DFT results

Formula, Space group, Case, Functional, Remark, Result, expt.
C4Nb3Ta3Ti2, "P3m1, #156", [0001] axis strained uniaxially by -1.5%, DFT (LDA), doubtful, D(E) averaged from about 0.4 eV below to about 0.4 eV above EF 0.590 states/eV per atom, -
MoN2V, "P4/mmm, #123", 5 GPa, DFT-PBEsol, doubtful, D(E) averaged from about 0.2 eV below to about 0.2 eV above EF 0.736 states/eV per atom, -
AlGa4In2ScSe12, "P1, #1", (010) plane strained biaxially by +0.75%, DFT-PBEsol, -, longest Ga–X distance (X = first-shell neighbor) 2.745 Å; relative change in the (010) interplanar spacing -1.084 %, -
AsO4Ta, "Cmmm, #65", 3 GPa, DFT-PBEsol, -, calculated energy band gap 0.62 eV, -
CdO4Sn3, "C2/m, #12", (001) plane strained biaxially by +2.4%, rev-vdW-DF2, -, energy relative to the unstrained structure 6.942 meV per atom; mean biaxial stress (tension positive) 2.825 GPa, -
Hf2O8TaZr, "Pmm2, #25", (001) plane strained biaxially by -1%, MACE-MPA-0 (machine-learned potential), -, energy relative to the unstrained structure 4.041 meV per atom; mean biaxial stress (tension positive) -5.814 GPa, -
Ag3Co3Fe2, "P4mm, #99", -, DFT (LDA), -, net spin moment 1.23 μ_B/atom, -
rock-salt CHf, -, (001) plane strained biaxially by +1%, SevenNet-0 (machine-learned potential), without LO-TO splitting, highest Γ-point phonon frequency 366 cm-1, -
Pt3SSe7Ti, "P3m1, #156", (11-20) plane strained biaxially by -2.4%, PBE+D3(BJ), -, lattice constant a 3.644 Å; c 19.91 Å; theoretical density 8.675 g/cm³; mean NN distance 2.486 Å; minimum first-shell distance around Ti 2.441 Å; longest Ti–X distance (X = first-shell neighbor) 2.621 Å, -
S3Sb2, "C2/m, #12", -, GW (G0W0@PBE), -, calculated min. direct gap 1.267 eV, "S3Sb2 (Pnma): smallest direct gap = 1.72 eV (single crystal, direct, optical absorption)"
CuMn3O6Sr2, "Fmmm, #69", -, PBE+U, -, lattice constant a 8.277 Å; b-axis lattice constant 11.17 Å; c 14.16 Å, -
Ni2GeSi, Pmc21, -1% uniaxial strain along [010], LDA (VWN), -, D(E) averaged from about 0.2 eV below to about 0.2 eV above EF 0.266 states/eV per atom, -